Q: What does rev-vdW-DF2 give for Pt4CuAgGa2 [Cmmm] (remark: doubtful: the cell and its end members may not have kept one structure)?
A: The mixing enthalpy with respect to I4/mmm Pt2CuGa and I4/mmm Pt2AgGa is 9.673 meV/atom.